Relaxed structures from a DFT study of a Ge vacancy near the interface of SiO2 on Si0.5Ge0.5(001) strained to Si

They can include metastable forms and reference structures, such as a clean host or a free molecule. Learned potentials proposed many of the starting structures, and made any amorphous part.

A periodic cell (Ge43H6O69Si89, charge -2), relaxed in HSE06:
207
Lattice="10.8886 0 0 0 10.8886 0 0.5626 0.159 30.5215" pbc="T T T"
O 3.025 8.146 0.091
O 8.416 2.748 0.36
Si 1.794 7.148 0.602
Si 1.481 1.141 0.701
Si 4.515 4.168 0.652
Si 4.104 9.254 0.661
Si 7.379 1.554 0.831
Si 9.519 3.797 1.022
Si 9.389 9.072 0.992
Si 7.902 7.234 1.261
Si 2.866 5.395 1.823
Ge 5.778 8.139 1.999
Si 2.905 10.782 2.039
Ge 0.214 2.5 2.138
Ge 5.808 2.827 2.098
Ge 0.237 7.926 2.213
Si 8.329 10.803 2.19
Si 8.781 5.452 2.587
Ge 4.191 1.46 3.343
Si 1.499 4.123 3.295
Ge 4.227 6.757 3.319
Si 1.531 9.501 3.427
Ge 9.648 1.281 3.6
Si 7.086 4.151 3.591
Si 6.903 9.56 3.559
Ge 10.661 5.526 4.283
Si 8.43 8.122 4.655
Ge 5.464 0.035 4.845
Si 2.821 2.838 4.767
Si 2.876 8.16 4.754
Si 8.306 2.712 4.941
Ge 5.568 5.455 4.866
Ge 0.147 10.757 4.923
Ge 1.316 6.786 5.955
Si 9.655 4.171 6.134
Ge 1.51 1.402 6.184
Si 4.136 4.128 6.215
Ge 6.996 6.931 6.166
Si 4.121 9.518 6.219
Si 9.505 9.487 6.224
Ge 6.895 1.363 6.267
Si 8.258 5.439 7.545
Si 2.69 5.458 7.497
Ge 10.971 8.181 7.546
Ge 5.525 2.804 7.628
Ge 10.998 2.809 7.575
Ge 5.55 8.229 7.614
Si 2.793 10.876 7.597
Si 8.242 10.864 7.643
Ge 4.073 6.837 8.947
Ge 4.134 1.377 8.987
Ge 9.571 1.414 8.999
Si 1.492 4.104 8.999
Si 6.936 4.14 9
Ge 9.602 6.787 8.974
Si 1.438 9.538 8.976
Si 6.904 9.555 9.051
Si 2.831 2.771 10.399
Si 8.242 2.799 10.427
Ge 10.977 5.404 10.404
Ge 5.502 5.45 10.375
Si 2.78 8.238 10.395
Si 8.258 8.174 10.365
Ge 5.504 10.912 10.423
Ge 10.954 10.874 10.399
Ge 1.499 1.37 11.794
Ge 6.867 1.43 11.84
Si 4.166 4.097 11.814
Si 9.602 4.097 11.838
Ge 1.482 6.804 11.8
Ge 6.925 6.824 11.803
Si 9.544 9.509 11.77
Si 4.101 9.591 11.808
Ge 5.523 8.264 13.146
Si 8.17 10.822 13.137
Ge 11.01 2.745 13.206
Si 2.858 5.436 13.204
Si 8.268 5.435 13.233
Ge 10.907 8.149 13.169
Ge 5.5 2.818 13.329
Si 2.801 10.906 13.275
Ge 9.562 1.264 14.465
Si 1.41 9.466 14.528
Si 1.538 4.091 14.591
Ge 4.214 6.87 14.584
Si 6.85 9.553 14.625
Si 6.963 4.163 14.697
Ge 9.572 6.803 14.703
Ge 4.11 1.409 14.78
Si 10.879 10.731 15.832
Si 8.315 2.671 15.915
Si 2.757 8.187 15.939
Ge 11.072 5.403 16.02
Si 8.189 8.241 16.038
Ge 5.764 5.724 16.081
Ge 5.559 10.896 16.141
Si 2.958 3.014 16.165
O 1.011 0.859 16.61
Si 10.021 3.629 17.178
Si 4.176 4.61 17.308
Si 1.776 6.583 17.336
Si 9.366 9.754 17.311
Si 7.263 1.178 17.373
Si 3.942 9.599 17.352
Si 0.743 2.033 17.687
O 2.233 2.681 17.657
Ge 6.894 7.178 17.754
O 3.012 5.642 17.865
O 8.361 10.943 17.87
H 3.032 10.546 18.053
H 9.596 4.035 18.53
O 4.961 3.978 18.594
O 9.933 8.953 18.635
O 6.757 2.019 18.684
O 1.049 7.202 18.658
Si 5.307 8.547 18.887
O 11.174 1.311 19.06
Si 6.265 3.408 19.345
O 7.492 4.476 19.402
Si 10.585 7.673 19.388
O 9.549 6.418 19.452
Si 7.97 6.023 19.642
O 5.923 9.832 19.734
O 4.753 7.526 20.062
Si 10.9 1.268 20.638
O 5.792 3.115 20.849
O 11.013 8.156 20.871
O 9.315 1.201 21.012
O 7.737 6.286 21.246
Si 5.639 10.399 21.224
O 0.678 10.785 21.201
O 4.644 0.776 21.274
O 0.651 2.602 21.252
O 3.238 2.928 21.577
Si 4.711 2.324 21.739
Si 4.582 7.666 21.668
Si 10.917 9.443 21.837
O 7.034 10.895 21.842
O 1.615 4.956 21.925
O 3.065 7.251 22.03
Si 8.586 0.259 22.122
Si 1.775 3.342 22.127
O 4.936 9.2 22.067
O 9.343 9.719 22.112
O 5.554 6.696 22.507
Si 7.04 6.097 22.702
Si 2.337 6.067 22.852
O 6.964 4.545 23.172
O 0.785 9.159 23.221
O 5.251 2.482 23.254
O 8.743 0.95 23.561
O 1.508 2.858 23.64
O 3.451 5.246 23.682
O 1.301 6.694 23.904
O 7.784 6.925 23.877
Si 6.2 3.467 24.123
H 1.912 3.299 24.391
Si 0.686 8.091 24.426
O 10.046 7.821 24.789
Si 8.139 1.212 25.031
O 7.223 2.545 24.959
O 5.289 4.276 25.181
Si 3.918 5.117 25.216
Si 8.638 7.208 25.229
O 7.266 10.797 25.47
O 1.482 8.652 25.683
O 4.153 6.582 25.831
O 2.71 4.3 25.929
O 9.394 1.49 26.002
O 8.841 5.806 26.021
O 7.965 8.332 26.184
O 5.477 8.872 26.28
Si 6.942 9.558 26.479
H 2.839 10.62 26.484
O 0.849 2.635 26.784
Si 2.154 9.408 26.948
Si 4.601 7.67 26.952
Si 10.214 2.205 27.202
Si 2.109 3.545 27.242
O 9.434 3.603 27.523
Si 9.098 5.199 27.515
O 3.265 8.364 27.543
O 3.301 2.634 27.823
O 5.475 4.17 27.922
O 5.484 6.847 28.032
O 0.986 9.816 27.981
O 7.037 10.18 27.968
O 10.357 6.018 28.135
O 5.53 1.461 28.264
O 1.691 4.642 28.326
O 7.736 5.457 28.334
O 10.325 1.083 28.367
Si 4.742 2.845 28.532
Si 6.151 5.483 28.623
Si 6.301 0.26 29.054
Si 11.072 10.696 29.092
Si 0.656 5.569 29.166
O 1.52 6.781 29.772
O 10.059 9.728 29.896
O 5.256 10.244 29.882
O 7.385 0.981 29.99
O 1.233 0.374 30.148
O 4.59 3.165 30.099
O 5.882 5.413 30.211
O 10.825 4.684 30.28
H 2.696 2.318 30.403
H 8.351 6.737 30.447

A periodic cell (Ge43H6O69Si89, charge -3, net moment 1 μB), relaxed in HSE06:
207
Lattice="10.8886 0 0 0 10.8886 0 0.5626 0.159 30.5215" pbc="T T T"
O 2.886 8.163 0.148
O 8.376 2.651 0.285
Si 1.731 7.078 0.649
Si 4.444 4.163 0.685
Si 3.954 9.309 0.685
Si 1.351 1.252 0.787
Si 7.3 1.525 0.835
Si 9.44 3.766 0.901
Si 7.577 7.33 0.872
Si 9.206 9.086 0.856
Si 2.809 5.365 1.903
Ge 5.648 8.206 1.991
Ge 5.741 2.797 2.119
Si 8.41 5.495 2.116
Ge 0.153 8.126 2.079
Si 2.804 10.845 2.074
Ge 0.144 2.675 2.237
Si 8.313 10.819 2.193
Ge 4.18 6.772 3.347
Ge 4.172 1.423 3.409
Si 7.068 4.154 3.536
Si 1.362 4.327 3.487
Si 1.514 9.492 3.499
Si 6.912 9.524 3.535
Ge 9.626 1.322 3.621
Ge 10.02 6.48 3.664
Si 2.787 2.879 4.779
Ge 5.558 5.436 4.846
Si 8.41 8.094 4.782
Si 2.777 8.045 4.855
Ge 0.146 10.801 4.942
Ge 5.513 10.889 4.91
Si 8.422 2.871 4.974
Ge 1.21 6.422 5.931
Si 9.899 4.372 6.067
Ge 1.527 1.419 6.229
Ge 6.997 1.416 6.223
Si 4.161 4.108 6.249
Ge 7.002 6.814 6.234
Si 4.105 9.463 6.2
Si 9.623 9.448 6.284
Ge 0.213 8.066 7.54
Ge 5.583 2.775 7.629
Ge 10.985 2.839 7.584
Si 8.35 5.346 7.562
Si 2.78 5.477 7.565
Ge 5.566 8.208 7.617
Si 2.819 10.847 7.605
Si 8.292 10.861 7.628
Ge 4.172 1.357 8.983
Ge 9.647 1.379 9.014
Si 1.555 4.076 9.007
Si 6.991 4.104 9.023
Ge 4.165 6.79 9.012
Ge 9.635 6.776 8.977
Si 1.48 9.49 8.99
Si 6.945 9.544 9.031
Si 2.875 2.745 10.415
Si 8.297 2.754 10.437
Ge 5.587 5.416 10.428
Ge 11.024 5.382 10.398
Si 2.845 8.213 10.413
Si 8.297 8.162 10.367
Ge 11.013 10.834 10.421
Ge 5.545 10.892 10.42
Ge 1.553 1.341 11.814
Ge 6.912 1.401 11.849
Si 4.212 4.071 11.834
Si 9.658 4.072 11.841
Ge 1.528 6.775 11.806
Ge 6.995 6.807 11.832
Si 9.588 9.485 11.782
Si 4.154 9.573 11.824
Ge 11.063 2.727 13.217
Si 2.899 5.41 13.22
Ge 10.953 8.12 13.177
Ge 5.575 8.244 13.162
Si 8.217 10.799 13.151
Ge 5.548 2.793 13.343
Si 8.335 5.412 13.251
Si 2.854 10.884 13.296
Ge 9.609 1.248 14.474
Si 1.451 9.444 14.536
Si 1.582 4.071 14.615
Ge 4.254 6.853 14.592
Si 6.898 9.535 14.641
Si 7.013 4.144 14.705
Ge 9.631 6.779 14.725
Ge 4.159 1.393 14.8
Si 10.922 10.713 15.84
Si 8.362 2.653 15.928
Si 2.793 8.164 15.95
Ge 11.123 5.383 16.052
Ge 5.807 5.706 16.086
Si 8.239 8.222 16.051
Si 3.003 2.995 16.186
Ge 5.609 10.882 16.156
O 1.054 0.835 16.632
Si 10.063 3.608 17.201
Si 4.221 4.597 17.32
Si 3.978 9.588 17.349
Si 9.413 9.738 17.323
Si 7.314 1.162 17.388
Si 1.825 6.565 17.362
Si 0.786 2.013 17.701
O 2.277 2.658 17.683
Ge 6.928 7.17 17.76
O 3.065 5.629 17.896
O 8.409 10.925 17.894
H 3.076 10.531 18.067
O 5.013 3.965 18.608
H 9.638 3.999 18.559
O 6.817 2.009 18.704
O 1.101 7.187 18.692
O 9.985 8.944 18.654
Si 5.334 8.54 18.883
O 11.217 1.289 19.079
Si 6.318 3.399 19.354
O 7.538 4.473 19.431
Si 10.632 7.664 19.405
O 9.591 6.412 19.476
Si 8.006 6.028 19.643
O 5.933 9.832 19.741
O 4.764 7.528 20.063
Si 10.927 1.264 20.651
O 5.837 3.1 20.858
O 11.053 8.152 20.895
O 9.34 1.196 21.024
O 7.759 6.314 21.246
Si 5.648 10.399 21.227
O 0.703 10.788 21.237
O 4.657 0.781 21.297
O 0.668 2.607 21.259
O 3.262 2.955 21.544
Si 4.729 2.338 21.734
Si 4.589 7.669 21.664
O 7.049 10.889 21.842
Si 10.94 9.439 21.856
O 1.614 4.965 21.951
O 3.07 7.261 22.033
Si 8.602 0.247 22.121
Si 1.802 3.348 22.121
O 4.946 9.202 22.073
O 9.361 9.709 22.112
O 5.558 6.691 22.498
Si 7.052 6.113 22.691
Si 2.35 6.079 22.865
O 7.002 4.555 23.151
O 5.243 2.521 23.258
O 0.793 9.162 23.252
O 8.745 0.925 23.568
O 1.569 2.835 23.629
O 3.483 5.254 23.665
O 1.342 6.711 23.945
O 7.767 6.952 23.876
Si 6.224 3.492 24.107
H 1.991 3.264 24.379
Si 0.686 8.096 24.458
O 10.042 7.801 24.782
O 7.233 2.551 24.937
Si 8.124 1.203 25.027
O 5.348 4.333 25.169
Si 3.94 5.111 25.2
Si 8.62 7.229 25.23
O 7.223 10.809 25.472
O 1.421 8.674 25.746
O 4.095 6.57 25.848
O 2.761 4.214 25.859
O 9.374 1.469 26.003
O 8.797 5.829 26.026
O 7.962 8.368 26.178
O 5.457 8.838 26.245
H 2.862 10.618 26.434
Si 6.9 9.561 26.474
O 0.817 2.664 26.716
Si 4.573 7.661 26.954
Si 2.159 9.446 26.968
Si 10.197 2.229 27.172
Si 2.084 3.555 27.185
O 9.406 3.617 27.472
Si 9.041 5.202 27.512
O 3.257 8.384 27.552
O 3.208 2.628 27.861
O 5.367 4.165 27.926
O 5.449 6.838 28.035
O 1.063 9.927 28.041
O 6.937 10.174 27.966
O 1.666 4.753 28.154
O 10.268 6.034 28.175
O 5.451 1.462 28.277
O 7.66 5.388 28.31
O 10.342 1.147 28.359
Si 4.655 2.839 28.562
Si 6.082 5.458 28.63
Si 6.191 0.236 29.065
Si 0.618 5.531 29.123
Si 11.05 10.762 29.116
O 1.446 6.716 29.821
O 9.974 9.762 29.781
O 5.11 10.226 29.853
O 7.278 0.91 30.024
H 7.872 7.243 29.952
O 4.514 3.16 30.124
O 10.865 4.473 30.129
O 5.827 5.385 30.215
O 1.073 0.409 30.305
H 2.573 2.333 30.385

A periodic cell (Ge43H6O69Si89, charge -1, net moment 1 μB), relaxed in HSE06:
207
Lattice="10.8886 0 0 0 10.8886 0 0.5626 0.159 30.5215" pbc="T T T"
O 2.985 8.173 0.11
O 8.397 2.809 0.393
Si 4.488 4.181 0.641
Si 1.759 7.164 0.606
Si 4.086 9.275 0.643
Si 1.456 1.164 0.682
Si 7.364 1.591 0.817
Si 9.371 9.086 0.928
Si 9.52 3.838 1.044
Si 7.886 7.236 1.22
Si 2.843 5.407 1.82
Ge 5.752 8.111 1.956
Si 2.906 10.817 2.019
Ge 0.204 2.514 2.145
Ge 5.792 2.847 2.09
Si 8.341 10.823 2.144
Ge 0.197 7.976 2.202
Si 8.767 5.491 2.632
Ge 4.202 1.463 3.337
Si 1.503 4.117 3.302
Ge 4.216 6.752 3.311
Si 1.537 9.522 3.397
Si 6.873 9.581 3.466
Ge 9.642 1.278 3.594
Si 7.079 4.148 3.59
Ge 10.664 5.484 4.357
Si 2.863 8.161 4.731
Si 2.828 2.825 4.773
Si 8.278 8.248 4.807
Ge 5.47 10.909 4.846
Si 8.297 2.701 4.936
Ge 5.541 5.429 4.853
Ge 0.172 10.776 4.902
Ge 1.329 6.78 5.961
Ge 1.524 1.395 6.194
Si 4.136 4.108 6.227
Si 9.652 4.127 6.161
Ge 6.955 6.851 6.205
Si 4.12 9.499 6.206
Ge 6.901 1.348 6.266
Si 9.585 9.517 6.261
Si 2.697 5.443 7.505
Ge 5.531 2.784 7.635
Ge 11.01 2.784 7.596
Si 8.275 5.408 7.573
Ge 5.542 8.224 7.624
Ge 10.997 8.154 7.574
Si 2.808 10.862 7.599
Si 8.247 10.861 7.651
Ge 4.141 1.362 8.996
Ge 9.584 1.396 9.018
Si 1.498 4.094 9.011
Si 6.939 4.115 9.015
Ge 4.078 6.816 8.958
Ge 9.608 6.773 8.991
Si 1.459 9.528 8.989
Si 6.916 9.54 9.052
Si 2.839 2.758 10.406
Si 8.251 2.781 10.441
Ge 5.51 5.434 10.386
Ge 10.986 5.391 10.417
Si 2.793 8.225 10.407
Si 8.263 8.161 10.375
Ge 5.514 10.899 10.428
Ge 10.967 10.857 10.412
Ge 1.508 1.36 11.804
Ge 6.874 1.415 11.85
Si 4.172 4.083 11.823
Si 9.61 4.084 11.849
Ge 1.491 6.793 11.811
Ge 6.93 6.812 11.812
Si 9.552 9.495 11.779
Si 4.114 9.578 11.817
Si 8.178 10.808 13.144
Ge 11.018 2.733 13.216
Si 2.867 5.424 13.213
Si 8.274 5.423 13.24
Ge 10.915 8.136 13.178
Ge 5.531 8.252 13.158
Ge 5.508 2.806 13.337
Si 2.812 10.896 13.281
Ge 9.565 1.254 14.471
Si 1.418 9.457 14.533
Si 1.545 4.082 14.599
Ge 4.221 6.859 14.594
Si 6.859 9.543 14.633
Si 6.969 4.156 14.706
Ge 9.578 6.793 14.711
Ge 4.118 1.398 14.787
Si 10.886 10.725 15.836
Si 8.322 2.663 15.92
Si 2.764 8.177 15.944
Ge 11.079 5.395 16.027
Si 8.197 8.233 16.046
Ge 5.771 5.718 16.091
Ge 5.566 10.888 16.147
Si 2.965 3.005 16.171
O 1.019 0.864 16.597
Si 10.027 3.622 17.185
Si 4.182 4.602 17.318
Si 1.78 6.577 17.345
Si 9.376 9.748 17.319
Si 7.27 1.173 17.381
Si 3.945 9.595 17.354
Si 0.75 2.025 17.69
O 2.24 2.674 17.66
Ge 6.899 7.176 17.762
O 3.016 5.633 17.866
O 8.367 10.936 17.869
H 3.03 10.546 18.041
H 9.595 4.032 18.532
O 4.969 3.971 18.599
O 9.94 8.946 18.638
O 6.765 2.017 18.686
O 1.053 7.197 18.664
Si 5.309 8.549 18.894
O 11.176 1.292 19.053
Si 6.273 3.404 19.354
O 7.498 4.474 19.404
Si 10.591 7.669 19.399
O 9.554 6.414 19.457
Si 7.976 6.019 19.649
O 5.921 9.836 19.733
O 4.752 7.526 20.061
Si 10.904 1.264 20.635
O 5.801 3.111 20.856
O 11.016 8.157 20.879
O 9.318 1.2 21.006
O 0.656 2.605 21.231
O 7.732 6.293 21.247
Si 5.639 10.402 21.227
O 0.684 10.786 21.204
O 4.646 0.779 21.28
O 3.241 2.934 21.57
Si 4.711 2.328 21.744
Si 4.576 7.669 21.669
Si 10.921 9.447 21.844
O 7.037 10.893 21.842
O 1.614 4.96 21.917
O 3.059 7.256 22.027
Si 8.589 0.264 22.121
Si 1.775 3.345 22.114
O 4.936 9.202 22.065
O 9.348 9.726 22.121
O 5.546 6.696 22.506
Si 7.034 6.104 22.703
Si 2.331 6.07 22.847
O 6.964 4.553 23.174
O 0.79 9.163 23.228
O 5.243 2.494 23.261
O 8.741 0.967 23.556
O 1.501 2.858 23.626
O 3.445 5.252 23.681
O 1.294 6.693 23.901
O 7.772 6.938 23.878
Si 6.195 3.48 24.125
H 1.904 3.301 24.375
Si 0.681 8.089 24.425
O 10.04 7.822 24.787
Si 8.135 1.228 25.024
O 7.218 2.559 24.964
O 5.287 4.294 25.185
Si 3.917 5.136 25.213
Si 8.629 7.221 25.226
O 7.263 10.812 25.466
O 1.468 8.639 25.695
O 4.152 6.603 25.825
O 2.71 4.329 25.942
O 9.387 1.503 26.003
O 8.823 5.821 26.027
O 7.964 8.348 26.186
O 5.477 8.891 26.283
H 2.842 10.624 26.433
Si 6.943 9.575 26.472
O 0.835 2.667 26.771
Si 4.597 7.689 26.945
Si 2.159 9.424 26.927
Si 10.205 2.23 27.191
Si 2.094 3.571 27.239
O 9.421 3.62 27.531
Si 9.077 5.214 27.515
O 3.267 8.389 27.544
O 3.273 2.649 27.834
O 5.451 4.183 27.929
O 5.47 6.864 28.037
O 1.01 9.863 27.973
O 7.039 10.202 27.965
O 10.329 6.035 28.152
O 5.508 1.473 28.262
O 1.668 4.657 28.336
O 7.716 5.465 28.345
O 10.331 1.119 28.371
Si 4.718 2.857 28.529
Si 6.13 5.498 28.619
Si 6.298 0.281 29.04
Si 11.063 10.716 29.07
Si 0.637 5.592 29.166
O 1.499 6.808 29.774
O 10.032 9.73 29.839
O 5.263 10.256 29.88
O 7.375 1.021 29.979
O 4.57 3.167 30.105
O 1.18 0.358 30.195
O 5.856 5.428 30.212
H 2.64 2.332 30.35
O 10.822 4.731 30.315
H 8.354 6.675 30.442

A periodic cell (Ge43H6O69Si89, charge -4), relaxed in HSE06:
207
Lattice="10.8886 0 0 0 10.8886 0 0.5626 0.159 30.5215" pbc="T T T"
O 2.887 8.148 0.162
O 8.396 2.668 0.314
Si 4.433 4.161 0.71
Si 1.725 7.076 0.682
Si 3.956 9.298 0.708
Si 1.36 1.251 0.812
Si 7.305 1.544 0.848
Si 9.192 9.1 0.839
Si 9.462 3.78 0.935
Si 7.568 7.343 0.861
Si 2.831 5.378 1.943
Ge 5.639 8.19 2.011
Ge 5.741 2.795 2.131
Si 8.392 5.512 2.12
Ge 0.166 8.218 2.064
Si 2.804 10.826 2.092
Si 8.293 10.816 2.193
Ge 0.15 2.667 2.268
Ge 4.217 1.363 3.414
Ge 4.146 6.812 3.41
Si 1.514 4.186 3.53
Si 7.05 4.172 3.545
Si 6.878 9.544 3.545
Ge 9.632 1.288 3.621
Ge 9.848 6.734 3.606
Si 1.555 9.471 3.561
Si 2.894 2.78 4.804
Si 8.345 8.192 4.819
Si 8.385 2.824 4.935
Ge 5.531 5.43 4.868
Ge 5.486 10.842 4.943
Si 2.605 7.882 4.985
Ge 0.141 10.779 4.963
Ge 0.669 5.812 5.254
Ge 1.55 1.381 6.237
Ge 6.977 1.401 6.239
Si 9.807 4.209 6.186
Ge 6.983 6.823 6.238
Si 4.035 9.394 6.182
Si 4.132 4.117 6.293
Si 9.655 9.426 6.346
Ge 0.406 7.952 7.35
Si 2.621 5.577 7.384
Ge 0.16 2.788 7.648
Ge 5.586 2.788 7.638
Si 8.357 5.409 7.603
Ge 5.524 8.19 7.625
Si 2.82 10.806 7.624
Si 8.29 10.85 7.63
Ge 9.733 6.854 8.923
Ge 4.172 1.351 8.978
Ge 9.644 1.354 9.031
Si 1.62 4.129 8.969
Si 7.002 4.112 9.029
Ge 4.091 6.722 8.95
Si 1.429 9.453 8.963
Si 6.933 9.529 9.023
Si 8.323 8.159 10.335
Si 2.88 2.756 10.401
Si 8.312 2.76 10.437
Ge 5.579 5.433 10.41
Ge 11.038 5.386 10.364
Si 2.837 8.202 10.372
Ge 11.033 10.823 10.43
Ge 5.544 10.885 10.417
Ge 1.564 1.352 11.809
Ge 6.916 1.401 11.84
Si 4.224 4.072 11.822
Si 9.675 4.088 11.829
Ge 1.534 6.775 11.789
Ge 7.011 6.812 11.807
Si 9.587 9.485 11.776
Si 4.144 9.558 11.801
Ge 5.583 8.248 13.143
Si 8.223 10.802 13.147
Ge 11.075 2.739 13.212
Si 2.908 5.413 13.209
Si 8.341 5.42 13.236
Ge 10.959 8.122 13.167
Ge 5.553 2.796 13.337
Si 2.861 10.878 13.285
Ge 9.622 1.253 14.466
Si 1.457 9.446 14.53
Si 1.593 4.08 14.614
Ge 4.263 6.86 14.581
Si 6.899 9.538 14.634
Si 7.024 4.148 14.692
Ge 9.637 6.783 14.719
Ge 4.162 1.393 14.792
Si 10.93 10.714 15.835
Si 8.37 2.657 15.919
Si 2.801 8.169 15.948
Si 8.244 8.227 16.045
Ge 11.133 5.393 16.052
Ge 5.814 5.708 16.076
Si 3.011 2.999 16.182
Ge 5.615 10.888 16.154
O 1.057 0.824 16.651
Si 10.072 3.614 17.192
Si 4.229 4.603 17.315
Si 3.984 9.594 17.347
Si 9.416 9.743 17.314
Si 7.324 1.168 17.383
Si 1.835 6.57 17.362
Si 0.792 2.019 17.697
O 2.284 2.66 17.683
Ge 6.932 7.175 17.756
O 3.076 5.635 17.904
O 8.42 10.933 17.899
H 3.088 10.53 18.084
O 5.022 3.975 18.609
H 9.648 3.999 18.554
O 6.831 2.017 18.706
O 1.113 7.191 18.699
O 9.992 8.952 18.653
Si 5.342 8.546 18.879
O 11.227 1.311 19.091
Si 6.328 3.408 19.349
O 7.548 4.482 19.445
Si 10.641 7.672 19.4
O 9.6 6.421 19.486
Si 8.011 6.041 19.642
O 5.938 9.837 19.748
O 4.771 7.54 20.071
Si 10.932 1.279 20.656
O 5.845 3.107 20.857
O 11.06 8.164 20.894
O 9.345 1.212 21.036
Si 5.652 10.41 21.227
O 0.704 10.802 21.247
O 4.659 0.791 21.303
O 0.671 2.619 21.279
O 7.768 6.327 21.253
O 3.269 2.97 21.547
Si 4.737 2.35 21.732
Si 4.598 7.683 21.668
O 7.05 10.907 21.846
Si 10.941 9.449 21.854
O 1.62 4.976 21.97
O 3.079 7.274 22.044
Si 8.604 0.258 22.124
Si 1.811 3.359 22.132
O 4.952 9.215 22.082
O 9.36 9.718 22.111
O 5.566 6.706 22.508
Si 7.061 6.127 22.694
Si 2.361 6.093 22.876
O 7.007 4.569 23.157
O 5.247 2.536 23.259
O 0.788 9.172 23.255
O 8.748 0.925 23.576
O 1.589 2.842 23.641
O 3.493 5.267 23.675
O 7.774 6.962 23.887
O 1.356 6.728 23.958
Si 6.229 3.504 24.109
H 2.007 3.276 24.39
Si 0.69 8.111 24.466
O 10.049 7.805 24.794
O 7.238 2.561 24.936
Si 8.126 1.211 25.033
O 5.355 4.342 25.176
Si 3.949 5.122 25.211
Si 8.623 7.241 25.242
O 7.221 10.822 25.482
O 1.422 8.7 25.751
O 2.769 4.228 25.869
O 4.105 6.582 25.856
O 9.376 1.481 26.007
O 8.796 5.846 26.045
O 7.968 8.387 26.184
O 5.462 8.846 26.262
H 2.875 10.629 26.445
Si 6.903 9.576 26.491
O 0.816 2.686 26.708
Si 4.577 7.669 26.97
Si 2.164 9.462 26.98
Si 10.201 2.245 27.175
Si 2.082 3.571 27.193
O 9.403 3.629 27.473
Si 9.036 5.213 27.531
O 3.256 8.391 27.557
O 3.199 2.637 27.869
O 5.357 4.168 27.937
O 5.447 6.839 28.048
O 6.941 10.19 27.978
O 1.071 9.949 28.051
O 1.658 4.771 28.155
O 10.261 6.04 28.201
O 5.433 1.459 28.286
O 7.649 5.385 28.321
O 10.354 1.169 28.36
Si 4.646 2.841 28.578
Si 6.073 5.457 28.651
Si 6.188 0.246 29.087
Si 0.618 5.538 29.145
Si 11.049 10.782 29.127
O 1.448 6.719 29.84
O 9.956 9.787 29.762
H 7.856 7.256 29.941
O 5.119 10.221 29.869
O 7.279 0.946 30.021
O 4.508 3.161 30.137
O 10.879 4.472 30.146
O 5.815 5.383 30.231
O 1.061 0.422 30.323
H 2.565 2.331 30.394
